DFT results

PET-OMat-S (machine-learned potential) predicts that hexagonal SrCuBi [P-6m2] has an incompressibility of 38 GPa.

Stillinger-Weber (force field) gives rhombohedral Cd3ZnSTe3 [R3m] an incompressibility of 49 GPa.